Relaxed structures from a DFT study of an O vacancy holding one H in amorphous In-Ge oxide (In:Ge = 5:1)

They can include metastable forms and reference structures, such as a clean host or a free molecule. Learned potentials proposed many of the starting structures, and made any amorphous part.

A periodic cell (Ge10In50O95), relaxed in r2SCAN:
155
Lattice="12.7731 0 0 0 12.7731 0 0 0 12.7731" pbc="T T T"
O 1.772 6.542 0.025
In 6.159 5.051 0.293
O 5.95 1.024 0.36
O 0.482 3.982 0.38
O 4.132 4.167 0.368
In 9.352 4.915 0.426
O 4.724 6.715 0.414
Ge 6.418 10.497 0.357
O 10.268 3.023 0.619
O 11.031 6.202 0.644
O 12.064 0.971 0.726
O 3.02 9.213 0.701
O 0.933 11.234 0.781
O 7.617 3.614 0.885
In 9.345 11.079 1.042
O 6.029 8.904 1.086
Ge 4.377 8.209 1.179
In 3.035 11.349 1.167
In 0.294 5.883 1.298
In 8.725 1.826 1.377
O 9.345 8.971 1.492
In 12.035 2.968 1.711
O 7.099 11.326 1.809
In 7.766 7.574 1.924
O 1.922 0.593 2.025
In 0.326 9.606 1.95
O 9.609 0.075 2.058
O 4.296 2.107 2.179
In 5.917 0.555 2.378
O 8.693 5.769 2.392
O 11.329 10.69 2.421
O 5.82 5.154 2.486
O 0.612 7.611 2.457
In 3.863 4.523 2.578
O 4.39 11.81 2.585
O 3.928 7.905 2.859
In 11.581 12.752 2.874
Ge 2.783 1.681 3.048
O 12.256 4.807 2.997
In 7.526 4.072 3.116
O 7.373 1.902 3.229
O 2.19 3.31 3.246
O 2.292 5.82 3.164
O 12.155 1.847 3.406
O 9.664 3.491 3.376
Ge 2.12 7.623 3.505
O 6.878 8.375 3.611
O 1.749 9.493 3.582
In 10.343 5.508 3.688
In 7.028 10.473 3.818
In 10.391 9.492 3.889
O 10.293 7.505 4.076
O 6.314 12.461 4.354
O 3.392 1.163 4.616
In 0.98 4.587 4.606
In 4.157 11.969 4.65
In 5.059 7.892 4.715
O 8.889 10.654 4.67
O 12.692 12.001 4.807
O 10.29 0.469 4.911
In 10.717 2.569 4.894
O 5.179 10.05 4.864
O 7.657 4.621 5.121
O 2.971 7.579 5.134
O 4.808 4.213 5.151
O 11.883 9.28 5.336
In 7.511 1.192 5.369
O 0.664 6.612 5.362
In 0.949 10.177 5.471
O 12.409 3.373 5.723
O 10.412 5.444 5.831
O 2.707 11.166 5.827
Ge 6.156 4.952 5.954
O 6.173 6.726 6.032
Ge 11.503 12.546 5.967
In 11.165 7.422 6.072
O 9.02 2.519 6.322
In 3.963 2.563 6.255
O 2.217 3.845 6.298
O 5.825 1.645 6.607
Ge 1.895 7.128 6.593
Ge 5.39 10.127 6.662
O 7.061 9.736 6.814
In 8.907 10.741 6.867
O 9.458 8.588 6.993
O 4.589 8.676 7.013
O 5.028 11.775 7.041
In 0.777 2.349 7.088
In 8.934 4.658 7.056
O 1.321 8.718 7.108
O 10.89 11.382 7.113
O 8.062 12.771 7.145
O 11.96 0.946 7.258
O 2.595 1.266 7.376
In 7.521 7.729 7.473
O 6.73 4.486 7.555
O 3.247 6.583 7.668
In 2.908 11.983 7.722
O 0.815 5.868 7.814
O 0.918 11.475 8.07
In 9.185 1.585 8.228
O 11.444 7.376 8.206
In 6.182 0.354 8.268
In 2.514 4.709 8.307
O 4.162 3.385 8.38
O 8.632 6.243 8.469
O 10.037 3.558 8.585
In 11.9 12.195 8.924
O 1.229 2.945 9.047
In 4.348 8.043 8.985
In 1.165 9.623 9.012
O 3.419 10.101 9.035
O 8.903 10.37 8.985
Ge 12.659 6.545 9.105
In 10.241 8.825 9.081
O 7.34 2.09 9.28
O 6.419 7.751 9.274
O 4 0.074 9.388
In 5.978 3.747 9.377
In 3.092 1.951 9.608
O 10.091 0.36 9.666
O 11.855 10.149 9.705
O 0.702 7.767 10.024
Ge 10.576 4.144 10.136
O 12.019 5.256 10.14
O 6.785 12.286 10.102
O 2.371 4.832 10.389
In 7.824 6.559 10.48
In 8.723 11.582 10.586
O 5.022 2.344 10.817
O 3.529 7.651 10.807
O 9.542 7.904 10.832
In 3.664 11.274 10.775
O 12.655 0.008 10.933
O 11.508 2.834 10.851
O 6.164 5.164 10.888
O 9.273 4.83 11.048
O 1.668 10.265 11.038
In 0.742 3.692 11.087
In 6.833 1.256 11.264
O 2.183 2.175 11.611
In 10.806 1.021 11.745
In 12.423 10.777 11.715
In 3.455 5.765 11.798
In 1.754 8.322 11.831
O 10.414 11.442 12.038
O 8.707 0.906 12.146
O 7.891 10.47 12.228
O 3.109 12.679 12.317
O 4.921 10.879 12.407
In 1.142 0.6 12.664
In 4.093 2.052 12.724
In 10.446 8.012 12.664
O 7.788 6.514 12.771
O 12.365 8.912 12.751

A periodic cell (Ge10HIn50O94, charge +1), relaxed in r2SCAN:
155
Lattice="12.7731 0 0 0 12.7731 0 0 0 12.7731" pbc="T T T"
In 1.259 0.481 0.026
In 4.227 1.97 0.053
O 1.759 6.641 0.168
O 4.768 6.68 0.214
O 4.208 4.188 0.319
O 3.256 9.4 0.269
O 6.118 1.061 0.499
O 0.617 4.064 0.49
In 9.289 5.037 0.651
O 6.073 8.996 0.699
O 0.871 11.247 0.741
O 12.176 1.08 0.788
O 11.031 6.244 0.808
Ge 4.463 8.264 0.81
O 10.168 3.219 0.966
O 7.41 3.841 1.036
In 9.204 11.143 1.096
In 8.572 1.943 1.399
In 0.319 5.953 1.514
O 9.504 8.99 1.5
In 7.758 7.814 1.639
In 2.889 11.213 1.595
In 12.072 3.054 1.721
O 9.674 0.249 1.886
In 0.179 9.742 2.044
O 7.361 11.226 2.086
O 1.919 0.522 2.226
O 4.152 2.294 2.187
In 6.197 0.203 2.408
In 3.685 4.523 2.427
O 11.247 10.865 2.398
O 8.478 5.984 2.472
O 4.038 8.032 2.522
O 0.579 7.783 2.577
O 4.486 11.785 2.72
In 11.5 0.144 2.891
O 2.262 5.984 2.932
O 2.075 9.76 3.03
O 12.148 4.873 3.131
O 5.446 5.451 3.08
Ge 2.794 1.69 3.173
O 7.327 1.853 3.185
In 7.229 4.2 3.183
Ge 2.291 7.846 3.163
O 2.103 3.318 3.423
O 11.98 2.049 3.499
O 7.025 8.366 3.46
O 9.298 3.768 3.64
In 10.132 5.653 3.784
In 10.397 9.484 3.774
In 7.115 10.397 4.008
In 5.301 7.408 4.156
O 10.724 7.52 4.168
O 9.069 10.717 4.643
O 6.37 12.383 4.583
O 3.502 1.131 4.683
In 0.773 4.437 4.728
O 12.262 9.494 4.79
In 4.329 11.858 4.793
O 10.141 0.595 4.941
In 10.463 2.673 4.896
O 3.014 7.759 4.865
O 12.688 12.419 4.874
O 5.164 9.647 5.03
O 6.636 3.621 5.095
In 7.257 1.458 5.458
O 0.698 6.44 5.602
O 6.363 6.502 5.737
In 0.83 10.695 5.715
O 9.286 5.87 5.812
O 11.869 3.79 5.925
O 2.799 11.122 5.865
Ge 11.412 0.053 6
In 11.746 7.774 6.005
O 4.25 4.534 6.229
Ge 5.95 4.817 6.177
Ge 2.022 7.382 6.296
O 7.401 9.495 6.321
In 3.726 2.392 6.44
O 1.865 3.579 6.429
O 8.923 2.636 6.495
In 8.182 7.505 6.571
Ge 5.695 9.704 6.732
O 5.623 1.462 6.833
O 9.954 8.733 6.762
In 9.03 10.814 6.801
O 1.03 8.74 6.892
O 11.016 11.477 7.041
O 8.093 12.764 7.176
O 5.232 11.313 7.264
O 11.701 1.181 7.381
In 8.948 4.631 7.394
O 2.607 1.083 7.61
In 0.157 2.974 7.551
O 6.812 4.566 7.706
O 2.983 6.872 7.658
O 5.579 8.351 7.802
In 3.038 11.852 7.811
O 0.871 11.413 7.876
In 2.701 4.841 8.14
O 11.517 7.13 8.106
O 0.607 5.112 8.17
In 6.242 0.125 8.345
In 9.229 1.512 8.269
O 8.611 6.609 8.483
O 4.027 3.295 8.604
O 10.163 3.571 8.778
O 8.857 10.172 8.839
In 10.258 8.641 8.942
In 0.979 9.53 8.919
O 3.095 9.986 8.889
In 12.006 12.283 8.922
Ge 12.627 6.294 9.171
O 7.384 2.006 9.283
In 4.261 8.323 9.286
O 0.915 2.443 9.391
In 5.954 3.586 9.387
In 2.941 1.763 9.638
O 11.77 10.138 9.645
O 3.989 12.656 9.612
O 10.134 0.265 9.702
O 0.652 7.647 9.936
O 6.941 12.187 10.205
O 2.303 4.702 10.332
Ge 10.598 4.076 10.412
O 11.892 5.312 10.466
In 8.129 6.441 10.503
In 8.885 11.385 10.463
O 6.316 5.266 10.633
O 3.336 7.471 10.794
O 9.704 7.862 10.821
O 5.211 9.781 10.868
O 1.532 10.197 10.942
In 3.502 11.078 10.928
O 5.193 2.335 10.966
O 12.695 12.738 10.98
O 11.477 2.796 11.177
In 0.776 3.536 11.213
O 9.215 4.727 11.223
In 6.936 1.189 11.301
In 12.373 10.767 11.707
O 2.316 2.029 11.771
In 3.233 5.655 11.846
In 1.612 8.299 11.803
In 10.832 0.887 11.873
O 7.987 10.316 12.085
O 10.382 11.454 12.088
O 8.785 1.203 12.175
Ge 6.255 10.321 12.2
O 3.283 12.394 12.593
In 6.154 5.086 12.723
O 7.811 6.57 12.671
In 10.556 8.005 12.67
O 12.414 8.922 12.769
H 5.611 11.57 12.758

A periodic cell (Ge10HIn50O94, charge +1), relaxed in HSE06:
155
Lattice="12.7731 0 0 0 12.7731 0 0 0 12.7731" pbc="T T T"
In 1.258 0.488 0.035
In 4.23 2.02 0.049
H 5.58 11.577 -0.001
O 1.724 6.641 0.141
O 4.772 6.696 0.204
O 4.214 4.222 0.316
O 3.256 9.386 0.28
O 6.08 1.049 0.489
O 0.595 4.063 0.494
In 9.295 5.042 0.657
O 6.077 8.995 0.683
O 0.856 11.258 0.736
O 12.171 1.089 0.757
O 11.036 6.246 0.798
Ge 4.471 8.269 0.819
O 10.158 3.23 0.999
O 7.41 3.854 1.033
In 9.201 11.122 1.079
In 8.594 1.931 1.392
O 9.5 8.992 1.43
In 0.32 5.95 1.521
In 7.784 7.815 1.634
In 2.883 11.216 1.588
In 12.065 3.047 1.715
O 9.683 0.218 1.865
In 0.183 9.726 1.99
O 7.371 11.223 2.093
O 1.924 0.551 2.215
O 4.118 2.344 2.171
In 6.209 0.189 2.387
In 3.691 4.535 2.433
O 11.273 10.835 2.447
O 8.498 5.989 2.472
O 4.052 8.034 2.528
O 0.579 7.787 2.573
O 4.474 11.81 2.707
In 11.482 0.127 2.899
O 2.279 6.006 2.873
O 2.068 9.752 2.992
O 7.347 1.835 3.15
O 12.149 4.878 3.142
O 5.455 5.436 3.086
Ge 2.296 7.852 3.148
Ge 2.785 1.717 3.167
In 7.251 4.195 3.164
O 2.098 3.337 3.445
O 7.004 8.374 3.425
O 11.959 2.029 3.472
O 9.308 3.791 3.672
In 10.133 5.671 3.799
In 10.447 9.517 3.864
In 7.109 10.393 4.002
In 5.322 7.382 4.139
O 10.705 7.539 4.202
O 6.366 12.393 4.567
O 3.503 1.15 4.664
In 0.756 4.424 4.748
O 9.042 10.687 4.675
O 2.999 7.749 4.846
In 4.329 11.881 4.77
O 10.175 0.591 4.942
In 10.464 2.663 4.888
O 12.262 9.48 4.898
O 12.686 12.38 4.881
O 5.195 9.681 5.031
O 6.679 3.613 5.071
In 7.245 1.462 5.448
O 0.687 6.43 5.605
O 6.367 6.482 5.728
In 0.858 10.687 5.743
O 9.3 5.867 5.838
O 11.887 3.731 5.925
O 2.816 11.155 5.862
Ge 11.43 0.043 6.009
In 11.74 7.752 6.038
Ge 5.957 4.793 6.146
O 4.273 4.476 6.172
Ge 2.026 7.357 6.286
In 3.726 2.393 6.434
O 1.869 3.585 6.447
O 7.401 9.464 6.377
O 8.928 2.611 6.496
In 8.191 7.487 6.605
Ge 5.695 9.711 6.736
O 5.622 1.452 6.818
O 9.947 8.723 6.799
In 9.015 10.804 6.826
O 1.083 8.725 6.909
O 10.986 11.491 7.053
O 8.09 12.759 7.178
O 5.24 11.306 7.301
O 11.764 1.151 7.38
In 8.924 4.608 7.388
In 0.185 2.942 7.549
O 2.627 1.087 7.605
O 2.985 6.806 7.617
O 6.798 4.529 7.679
O 5.507 8.356 7.782
In 3.043 11.86 7.815
O 0.874 11.399 7.874
O 11.521 7.146 8.123
In 2.669 4.829 8.172
O 0.583 5.099 8.182
In 6.254 0.132 8.327
In 9.194 1.512 8.279
O 8.576 6.558 8.487
O 4.02 3.313 8.62
O 10.117 3.565 8.794
In 0.997 9.522 8.917
O 3.094 10.008 8.91
O 8.879 10.187 8.863
In 11.995 12.263 8.914
In 10.281 8.668 8.959
Ge 12.623 6.291 9.174
O 7.363 2.014 9.278
In 4.293 8.384 9.336
O 0.938 2.465 9.398
In 5.948 3.6 9.388
In 2.937 1.77 9.631
O 11.792 10.134 9.637
O 3.942 12.669 9.627
O 10.126 0.272 9.688
O 0.66 7.64 9.926
O 6.939 12.223 10.19
Ge 10.597 4.073 10.408
O 2.288 4.714 10.361
O 11.872 5.316 10.453
In 8.152 6.42 10.508
In 8.867 11.414 10.463
O 6.344 5.258 10.636
O 3.34 7.473 10.782
O 9.707 7.857 10.809
O 5.195 9.817 10.877
O 1.528 10.185 10.945
In 3.475 11.099 10.931
O 5.212 2.365 10.981
O 12.683 12.731 10.958
O 11.48 2.798 11.168
In 0.78 3.532 11.226
O 9.235 4.729 11.242
In 6.928 1.202 11.305
In 12.374 10.775 11.693
O 2.323 2.025 11.779
In 1.616 8.295 11.786
In 10.834 0.883 11.852
In 3.225 5.676 11.856
O 7.961 10.369 12.078
O 10.378 11.46 12.072
O 8.783 1.218 12.169
Ge 6.237 10.334 12.216
In 10.566 7.991 12.649
O 3.249 12.372 12.594
In 6.16 5.1 12.717
O 7.817 6.568 12.675
O 12.404 8.932 12.744

A periodic cell (Ge10HIn50O94, charge +1), relaxed in r2SCAN:
155
Lattice="12.7731 0 0 0 12.7731 0 0 0 12.7731" pbc="T T T"
In 1.25 0.465 0.033
In 4.19 1.939 0.037
O 12.409 8.904 0.025
O 1.774 6.67 0.234
O 4.188 4.145 0.324
O 3.255 9.414 0.315
O 6.035 0.974 0.396
O 4.697 6.61 0.398
O 0.604 4.091 0.473
In 9.262 5.066 0.557
O 6.048 8.953 0.586
O 12.173 1.113 0.756
O 11.001 6.274 0.823
O 0.821 11.254 0.803
O 10.196 3.255 0.886
Ge 4.446 8.251 0.866
O 7.421 3.828 0.969
In 9.088 11.15 1.067
In 8.673 1.955 1.431
O 9.429 9.037 1.401
In 0.289 5.981 1.506
In 7.734 7.826 1.634
In 12.078 3.079 1.715
In 2.841 11.228 1.687
O 9.712 0.217 1.882
In 0.154 9.698 2.067
O 7.291 11.311 2.072
O 4.168 2.226 2.196
O 1.842 0.539 2.264
In 6.117 0.285 2.362
In 3.7 4.533 2.424
O 8.487 5.994 2.451
O 11.26 10.83 2.508
O 0.59 7.764 2.641
O 4.037 8.095 2.588
O 4.437 11.857 2.768
In 11.557 0.121 2.863
O 2.296 5.988 3.027
O 7.343 1.896 3.098
In 7.272 4.234 3.112
O 12.175 4.891 3.133
O 5.465 5.44 3.073
O 2.038 9.765 3.106
Ge 2.772 1.694 3.173
Ge 2.299 7.848 3.242
O 2.118 3.34 3.398
O 6.986 8.405 3.445
O 11.998 2.033 3.466
O 9.358 3.769 3.568
In 10.157 5.687 3.739
In 10.437 9.56 3.97
In 7.062 10.473 3.951
O 10.77 7.56 4.14
In 5.314 7.368 4.161
O 6.369 12.512 4.564
O 3.422 1.163 4.714
In 0.84 4.499 4.727
O 8.983 10.74 4.688
In 4.33 11.963 4.839
O 10.181 0.608 4.935
In 10.507 2.697 4.865
O 3.087 7.767 4.931
O 12.739 12.412 4.938
O 6.776 3.664 5.043
O 12.293 9.495 4.964
O 5.233 9.863 4.968
In 7.33 1.539 5.356
O 0.763 6.476 5.662
O 6.437 6.475 5.691
O 9.4 5.905 5.814
In 0.917 10.701 5.802
O 11.911 3.816 5.879
Ge 11.431 0.057 6.014
In 11.763 7.72 6.03
O 2.891 11.114 5.979
O 4.291 4.505 6.091
Ge 5.983 4.794 6.119
In 3.711 2.436 6.439
Ge 2.114 7.385 6.383
O 8.976 2.681 6.471
O 1.852 3.589 6.477
In 8.212 7.515 6.537
O 7.375 9.468 6.488
O 5.678 1.615 6.722
O 9.966 8.762 6.729
Ge 5.655 9.764 6.69
In 9 10.841 6.824
O 1.196 8.771 6.99
O 11.012 11.494 7.066
O 8.152 0.055 7.151
O 11.675 1.193 7.415
In 8.953 4.686 7.398
O 5.105 8.315 7.406
O 5.306 11.354 7.375
In 0.086 3.017 7.563
O 2.812 1.012 7.66
O 6.817 4.572 7.673
O 2.965 6.754 7.767
O 0.948 11.403 7.972
In 3.147 11.772 7.964
O 11.547 7.194 8.133
In 6.297 0.306 8.167
In 9.315 1.558 8.24
In 2.585 4.774 8.25
O 0.503 5.103 8.219
O 8.578 6.668 8.471
O 4.023 3.325 8.601
O 10.193 3.626 8.752
O 8.872 10.223 8.846
In 10.242 8.655 8.931
In 12.011 12.238 8.941
In 1.084 9.529 9.007
O 3.276 9.933 9.128
Ge 12.606 6.327 9.228
O 7.404 2.028 9.262
O 0.992 2.488 9.348
In 4.41 8.142 9.277
In 5.947 3.648 9.367
O 10.115 0.266 9.719
In 2.998 1.73 9.659
O 11.792 10.131 9.676
O 4.01 12.61 9.784
O 0.707 7.64 9.978
O 6.93 12.295 10.075
Ge 10.532 4.167 10.411
O 2.231 4.764 10.394
O 6.337 8.395 10.443
H 6.221 11.712 10.399
O 11.826 5.402 10.523
In 7.849 6.769 10.474
In 8.967 11.352 10.504
O 6.194 5.309 10.619
O 9.639 7.969 10.822
O 5.181 2.372 10.933
O 3.429 7.534 10.909
O 1.549 10.225 11.02
O 12.668 12.739 10.992
O 11.438 2.841 11.101
In 3.628 10.998 11.128
In 0.747 3.515 11.208
O 9.118 4.822 11.15
In 6.96 1.337 11.316
Ge 6.196 9.737 11.659
In 12.371 10.76 11.743
In 10.839 0.923 11.85
O 2.295 2.016 11.76
In 1.631 8.311 11.844
In 3.228 5.671 11.889
O 7.802 10.439 11.988
O 10.368 11.441 12.127
O 8.779 1.16 12.194
In 10.526 8.025 12.65
In 6.133 5.089 12.702
O 7.756 6.583 12.679
O 3.26 12.404 12.697

A periodic cell (Ge10HIn50O94, charge +1), relaxed in HSE06:
155
Lattice="12.7731 0 0 0 12.7731 0 0 0 12.7731" pbc="T T T"
In 1.246 0.468 0.049
In 4.185 1.985 0.036
O 12.397 8.915 0.005
O 1.734 6.665 0.201
O 4.195 4.179 0.312
O 3.26 9.403 0.315
O 6.011 0.995 0.397
O 4.704 6.638 0.365
O 0.58 4.085 0.487
In 9.268 5.069 0.558
O 6.058 8.962 0.564
O 12.162 1.121 0.726
O 11.008 6.271 0.81
O 0.799 11.261 0.805
O 10.177 3.258 0.924
Ge 4.464 8.266 0.866
O 7.425 3.848 0.955
In 9.056 11.125 1.015
O 9.409 9.04 1.283
In 8.678 1.929 1.393
In 0.295 5.974 1.521
In 7.758 7.832 1.623
In 12.063 3.071 1.714
In 2.834 11.234 1.688
O 9.703 0.172 1.842
In 0.155 9.679 2.026
O 7.296 11.305 2.075
O 4.111 2.288 2.178
In 6.134 0.27 2.342
O 1.84 0.561 2.26
In 3.697 4.523 2.421
O 8.505 6.005 2.447
O 0.595 7.764 2.641
O 4.06 8.093 2.582
O 11.303 10.796 2.602
O 4.424 11.898 2.757
In 11.514 0.1 2.865
O 5.48 5.406 3.042
O 2.319 6.006 2.952
O 7.367 1.892 3.051
In 7.306 4.223 3.082
O 2.043 9.748 3.058
Ge 2.749 1.72 3.174
O 12.175 4.897 3.153
Ge 2.313 7.847 3.219
O 11.967 2.003 3.437
O 2.095 3.357 3.427
O 6.949 8.409 3.405
O 9.375 3.805 3.611
In 10.157 5.715 3.753
In 7.068 10.471 3.939
In 5.339 7.292 4.109
In 10.514 9.611 4.125
O 10.758 7.588 4.173
O 6.38 12.55 4.534
O 3.423 1.188 4.698
O 8.955 10.697 4.738
In 0.821 4.484 4.758
In 4.342 12.004 4.82
O 10.221 0.596 4.935
In 10.509 2.683 4.859
O 3.087 7.736 4.9
O 6.819 3.67 5.01
O 5.276 9.96 4.987
O 12.75 12.367 4.974
O 12.321 9.458 5.117
In 7.312 1.562 5.33
O 0.769 6.468 5.681
O 6.426 6.46 5.688
O 9.42 5.914 5.848
O 11.927 3.754 5.886
In 0.96 10.694 5.855
Ge 11.45 0.043 6.031
O 4.311 4.447 5.992
O 2.919 11.169 5.986
Ge 5.985 4.769 6.084
In 11.742 7.656 6.06
In 3.708 2.44 6.439
Ge 2.146 7.364 6.375
O 8.976 2.656 6.465
O 1.854 3.591 6.502
In 8.212 7.502 6.586
O 7.36 9.435 6.579
O 5.678 1.606 6.696
Ge 5.65 9.789 6.703
O 9.954 8.752 6.768
In 8.974 10.833 6.862
O 1.319 8.774 7.021
O 10.981 11.503 7.083
O 8.163 0.048 7.167
O 11.717 1.17 7.422
In 8.922 4.663 7.39
O 5.007 8.366 7.383
O 5.324 11.356 7.441
In 0.112 2.984 7.568
O 6.794 4.52 7.638
O 2.845 1.021 7.669
O 2.997 6.678 7.723
O 0.962 11.395 7.988
In 3.164 11.784 7.982
In 6.319 0.325 8.141
O 11.547 7.205 8.147
In 9.295 1.562 8.245
O 0.474 5.089 8.236
In 2.545 4.761 8.298
O 8.518 6.592 8.47
O 4.018 3.347 8.607
O 10.141 3.616 8.767
In 10.292 8.707 8.948
O 8.903 10.24 8.878
In 12.009 12.221 8.938
In 1.121 9.524 9.014
Ge 12.595 6.325 9.235
O 3.288 9.955 9.164
O 7.382 2.031 9.258
In 4.43 8.175 9.286
O 1.014 2.506 9.359
In 5.938 3.66 9.367
O 10.114 0.28 9.706
In 3 1.739 9.663
O 11.824 10.13 9.67
O 3.942 12.617 9.82
O 0.703 7.636 9.968
O 6.898 12.32 10.063
Ge 10.523 4.166 10.408
O 2.213 4.759 10.429
O 6.342 8.404 10.439
H 6.195 11.733 10.377
O 11.795 5.411 10.512
In 7.858 6.763 10.473
In 8.945 11.401 10.5
O 6.223 5.295 10.623
O 9.656 7.945 10.787
O 5.175 2.38 10.933
O 3.413 7.518 10.869
O 1.544 10.21 11.03
O 12.659 12.73 10.975
O 11.438 2.849 11.099
In 3.613 11.006 11.142
In 0.747 3.503 11.231
O 9.13 4.819 11.172
In 6.936 1.341 11.312
Ge 6.181 9.748 11.647
In 12.374 10.767 11.736
In 10.845 0.92 11.824
O 2.292 2.011 11.778
In 1.635 8.305 11.829
In 3.218 5.689 11.896
O 7.764 10.502 11.963
O 10.362 11.448 12.099
O 8.771 1.17 12.161
In 10.541 7.999 12.611
In 6.138 5.112 12.7
O 7.762 6.587 12.678
O 3.231 12.384 12.71

A periodic cell (Ge10HIn50O94, charge +1), relaxed in r2SCAN:
155
Lattice="12.7731 0 0 0 12.7731 0 0 0 12.7731" pbc="T T T"
In 1.256 0.468 0.027
O 12.395 8.922 0.029
O 5.976 0.572 0.216
O 1.778 6.66 0.252
O 0.6 4.125 0.436
O 4.061 4.075 0.374
O 3.203 9.37 0.378
In 9.212 5.082 0.541
O 4.656 6.477 0.516
O 5.982 8.893 0.548
O 12.18 1.113 0.753
O 10.945 6.32 0.795
O 0.847 11.267 0.808
O 10.224 3.335 0.941
Ge 4.396 8.17 0.858
O 7.39 3.787 1.026
In 9.05 11.195 1.052
In 0.204 6.024 1.445
O 9.362 9.058 1.447
In 8.782 2.01 1.582
In 7.66 7.787 1.585
In 12.126 3.077 1.696
In 2.856 11.213 1.677
O 9.729 0.213 1.946
O 4.42 1.893 2.078
In 0.16 9.727 2.075
O 7.25 11.413 2.051
O 1.918 0.583 2.223
In 3.696 4.819 2.341
In 6.045 0.36 2.462
O 8.463 5.991 2.453
O 11.255 10.829 2.485
O 0.598 7.785 2.593
O 3.982 8.039 2.6
O 4.476 11.721 2.779
In 11.574 0.114 2.894
Ge 2.948 1.699 3.083
O 7.336 1.896 3.141
In 7.217 4.266 3.146
O 12.198 4.895 3.087
O 5.438 5.5 3.213
O 2.227 6.01 3.195
O 2.014 9.794 3.167
O 2.361 3.364 3.271
Ge 2.263 7.895 3.301
O 6.972 8.434 3.398
O 12.009 2.046 3.454
O 9.314 3.751 3.584
In 10.143 5.665 3.729
In 10.398 9.511 3.885
In 7.049 10.494 3.9
O 10.783 7.526 4.121
In 5.303 7.486 4.226
In 0.932 4.571 4.638
O 6.345 12.494 4.599
O 3.553 1.174 4.651
O 8.971 10.699 4.663
In 4.315 11.901 4.841
O 10.191 0.619 4.918
In 10.525 2.711 4.865
O 12.255 9.495 4.932
O 12.74 12.418 4.916
O 3.07 7.836 4.984
O 5.25 9.79 4.985
O 6.651 3.64 5.06
In 7.307 1.524 5.434
O 0.762 6.51 5.673
O 6.436 6.501 5.711
O 11.948 3.885 5.794
O 9.384 5.902 5.812
In 0.875 10.691 5.794
Ge 11.439 0.078 6.001
In 11.749 7.726 6.026
O 2.857 11.085 5.962
Ge 5.986 4.831 6.161
In 3.742 2.386 6.432
O 1.887 3.587 6.405
O 4.299 4.52 6.359
Ge 2.093 7.42 6.422
O 8.981 2.706 6.457
O 7.387 9.469 6.529
In 8.217 7.519 6.56
O 9.977 8.749 6.738
Ge 5.669 9.745 6.718
O 5.675 1.555 6.832
In 9.026 10.832 6.799
O 1.151 8.795 7.013
O 11.03 11.509 7.05
O 8.168 0.063 7.126
O 5.279 11.35 7.336
O 11.665 1.236 7.373
In 8.978 4.707 7.424
O 5.118 8.298 7.436
O 2.671 0.993 7.54
In 0.08 3.085 7.484
O 6.858 4.597 7.686
O 2.946 6.798 7.811
In 3.133 11.77 7.926
O 0.937 11.417 7.978
In 9.338 1.569 8.215
In 2.694 4.764 8.183
O 0.592 5.124 8.181
O 11.565 7.176 8.151
In 6.346 0.21 8.267
O 8.596 6.701 8.498
O 4.008 3.202 8.75
O 10.246 3.642 8.733
O 8.933 10.239 8.828
In 11.982 12.231 8.938
In 10.243 8.634 8.951
In 1.081 9.546 9.028
O 3.283 9.948 9.116
O 7.453 2.126 9.236
Ge 12.669 6.32 9.212
O 0.836 2.499 9.32
In 4.404 8.142 9.305
In 5.962 3.663 9.362
In 2.74 1.658 9.543
O 10.122 0.3 9.721
O 11.807 10.119 9.681
O 3.92 12.687 9.751
O 0.75 7.633 9.992
O 6.963 12.324 10.132
Ge 10.538 4.168 10.406
O 2.239 4.777 10.35
O 6.324 8.482 10.415
O 6.093 5.426 10.52
O 11.885 5.359 10.496
In 7.795 6.824 10.485
In 8.844 11.382 10.479
O 9.603 7.986 10.848
O 3.484 7.571 11
O 1.564 10.24 11.033
O 12.679 12.738 10.991
O 11.413 2.85 11.146
O 9.11 4.816 11.126
In 3.665 11.028 11.072
In 7.146 1.334 11.223
In 0.716 3.567 11.176
O 5.635 2.77 11.368
Ge 6.148 9.801 11.649
O 2.287 2.01 11.686
In 12.358 10.765 11.735
In 10.838 0.91 11.843
In 3.213 5.662 11.871
In 1.636 8.331 11.876
O 7.771 10.42 12.034
O 10.329 11.444 12.098
O 8.816 1.206 12.337
In 6.093 4.818 12.533
In 4.17 1.905 12.721
O 7.669 6.501 12.656
In 10.48 8.103 12.674
O 3.287 12.417 12.673
H 5.768 12.425 12.771
